First-principles data

VW5Ir6 [Immm, No. 71] by DFT-r2SCAN => colour CIELAB (L*) 80, colour CIELAB (a*) -1, colour CIELAB (b*) -3, colour CIELAB (C*) 3
MoCrNiRu [Pmmm, No. 47] by DFT-r2SCAN => colour CIELAB (L*) 85, colour CIELAB (a*) 1, colour CIELAB (b*) 0.00, colour CIELAB (C*) 1
Y2RuAg2 [I4/mmm, No. 139] by DFT-r2SCAN => colour CIELAB (L*) 76, colour CIELAB (a*) 2, colour CIELAB (b*) 9, colour CIELAB (C*) 9
Ti8FeAg3 [P4/mmm, No. 123] by DFT-r2SCAN => colour CIELAB (L*) 82, colour CIELAB (a*) -1, colour CIELAB (b*) 2, colour CIELAB (C*) 2
TiFeCo6 [P4/mmm, No. 123] by DFT-r2SCAN => colour CIELAB (L*) 83, colour CIELAB (a*) -1, colour CIELAB (b*) 3, colour CIELAB (C*) 4
Sr2CuRhO6 [I4/m] by DFT-r2SCAN => colour CIELAB (L*) 67, colour CIELAB (a*) 2, colour CIELAB (b*) 34, colour CIELAB (C*) 35
MgHfZnIn [Pmmm] by DFT-r2SCAN => colour CIELAB (L*) 77, colour CIELAB (a*) 1, colour CIELAB (b*) 2, colour CIELAB (C*) 2
Ca2PtZn3Ga4 [P-4m2] by DFT-r2SCAN => colour CIELAB (L*) 83, colour CIELAB (a*) 5, colour CIELAB (b*) 10, colour CIELAB (C*) 12
Ca2AgZn3 [Fmmm, No. 69] by DFT-r2SCAN => colour CIELAB (L*) 86, colour CIELAB (a*) 1, colour CIELAB (b*) -4, colour CIELAB (C*) 4
ZrCu7In5 [Imm2, No. 44] by DFT-r2SCAN => colour CIELAB (L*) 79, colour CIELAB (a*) 4, colour CIELAB (b*) -2, colour CIELAB (C*) 5
V4Sn2CN [P-3m1, No. 164] by DFT-r2SCAN => colour CIELAB (L*) 75, colour CIELAB (a*) 0.00, colour CIELAB (b*) 3, colour CIELAB (C*) 3
LaZn10Al2 [Fmmm] by DFT-r2SCAN => colour CIELAB (L*) 89, colour CIELAB (a*) -1, colour CIELAB (b*) 1, colour CIELAB (C*) 2
CaRhZn4 [F-43m, No. 216] by DFT-r2SCAN => colour CIELAB (L*) 80, colour CIELAB (a*) 0.00, colour CIELAB (b*) 4, colour CIELAB (C*) 4
SrRhPtGe2 [P4/nmm] by DFT-r2SCAN => colour CIELAB (L*) 83, colour CIELAB (a*) -1, colour CIELAB (b*) 14, colour CIELAB (C*) 14
La2Ni5Cu5 [Pmmm, No. 47] by DFT-r2SCAN => colour CIELAB (L*) 82, colour CIELAB (a*) -1, colour CIELAB (b*) 4, colour CIELAB (C*) 4
NbMoIrPt [Pmmm, No. 47] by DFT-r2SCAN => colour CIELAB (L*) 82, colour CIELAB (a*) 0.00, colour CIELAB (b*) -1, colour CIELAB (C*) 1
NbRh2Pt6 [P42/mnm] by DFT-r2SCAN => colour CIELAB (L*) 84, colour CIELAB (a*) 1, colour CIELAB (b*) -4, colour CIELAB (C*) 4
V4CuAlC2 [P-6m2, No. 187] by DFT-r2SCAN => colour CIELAB (L*) 75, colour CIELAB (a*) -1, colour CIELAB (b*) -1, colour CIELAB (C*) 1
Er4Os7Ge6 [Im-3m, No. 229] by DFT-r2SCAN => colour CIELAB (L*) 73, colour CIELAB (a*) -2, colour CIELAB (b*) 3, colour CIELAB (C*) 3
Ba3Pt2Zn4 [C2/m, No. 12] by DFT-r2SCAN => colour CIELAB (L*) 77, colour CIELAB (a*) 3, colour CIELAB (b*) 8, colour CIELAB (C*) 9
Sc3HfAl8 [R3m, No. 160] by DFT-r2SCAN => colour CIELAB (L*) 84, colour CIELAB (a*) -2, colour CIELAB (b*) 5, colour CIELAB (C*) 5
CaMg6Zn6 [Immm, No. 71] by DFT-r2SCAN => colour CIELAB (L*) 91, colour CIELAB (a*) 0.00, colour CIELAB (b*) 0.00, colour CIELAB (C*) 0.00
TiNbSe4 [C2/m, No. 12] by r²SCAN+rVV10 => colour CIELAB (L*) 63, colour CIELAB (a*) 11, colour CIELAB (b*) 9, colour CIELAB (C*) 14
Ca3PtGe3 [C2/m, No. 12] by DFT-r2SCAN => colour CIELAB (L*) 70, colour CIELAB (a*) 0.00, colour CIELAB (b*) -3, colour CIELAB (C*) 3
BiPt2O4 [I4_1/a, No. 88] by DFT-r2SCAN => colour CIELAB (L*) 51, colour CIELAB (a*) 2, colour CIELAB (b*) -4, colour CIELAB (C*) 4
YPd2In2 [P4/nmm, No. 129] by DFT-r2SCAN => colour CIELAB (L*) 75, colour CIELAB (a*) 6, colour CIELAB (b*) 8, colour CIELAB (C*) 10
CoN [F-43m] by DFT-r2SCAN => colour CIELAB (L*) 85, colour CIELAB (a*) 0.00, colour CIELAB (b*) 4, colour CIELAB (C*) 4
MgNiGa6 [R-3m, No. 166] by DFT-r2SCAN => colour CIELAB (L*) 87, colour CIELAB (a*) -4, colour CIELAB (b*) 0.00, colour CIELAB (C*) 4
WMo2 [C2/m, No. 12] by DFT-r2SCAN => colour CIELAB (L*) 80, colour CIELAB (a*) 1, colour CIELAB (b*) -1, colour CIELAB (C*) 1
BiMn2PtO8 [Cmmm, No. 65] by r²SCAN+U => colour CIELAB (L*) 56, colour CIELAB (a*) -2, colour CIELAB (b*) -6, colour CIELAB (C*) 6
YCu9Ag2 [R-3m] by DFT-r2SCAN => colour CIELAB (L*) 83, colour CIELAB (a*) 4, colour CIELAB (b*) 3, colour CIELAB (C*) 5
LaIn2Pb [P4/mmm, No. 123] by DFT-r2SCAN => colour CIELAB (L*) 87, colour CIELAB (a*) 0.00, colour CIELAB (b*) 7, colour CIELAB (C*) 7